Simulation summary

- the aqueous cleavage of the Si-N bond of Si(NH2)2-NH in the ring Si(NH2)2NH(SiH2NH)3 (a cluster model of silicon nitride) by OH⁻, 3 further explicit waters, etchant at 1 mol/L, associative path: ωB97M-V/C-PCM//B3LYP-D4 (remark: this method missed its lab check; the change with temperature is unreliable; ωB97M-V's Si-N barriers are far below those from measured etch rates) log10(k_Eyring/s⁻¹) per bond at 80 °C with 1 mol/L etchant -1.3
- monoclinic hafnium dioxide [P21/c, No. 14], oxygen divacancy (V_O–V_O), 4-fold Hf-coordinated O site (mean distance 2.20 Å) and 4-fold Hf-coordinated O site (mean distance 2.20 Å), total magnetic moment 0 μB for q = -2 and 1 μB for q = -3: r2SCAN (remark: the spin is unsure; one charge would lose its carrier to a band; this method missed its lab check) (-3/-2) CTL above the VBM 4.77 eV, (-3/-2) CTL below the CBM -0.19 eV
- cluster of 5 Sb atoms on adsorbate-free Si(100) in the p(2×2) buckled-dimer reconstruction, most stable structure that is 3D or stands on the surface: r²SCAN+rVV10 minimum Sb–Sb distance within the cluster 2.87 angstrom, nearest-neighbour distance to surface Si 2.56 angstrom, m_s of the cluster (Hirshfeld, net) 0.0 Bohr magnetons, cluster–support adhesion energy, E_adh (gas-phase cluster fixed in the adsorbed geometry as reference, positive for binding) 8.04 eV
- hexagonal TiB2 (titanium diboride) [P6/mmm, No. 191], tin substitutional on boron (Sn_B), chemical potentials bounded by the elemental phases or spontaneous vacancy formation, competing compounds not considered: PBEsol on r²SCAN geometries (remark: not checked against measurements; may not be converged with the cell's size) dissolution energy of Sn from bulk Sn (Ti-rich) 7.06 eV, dissolution energy of Sn from bulk Sn (B-rich) 8.76 eV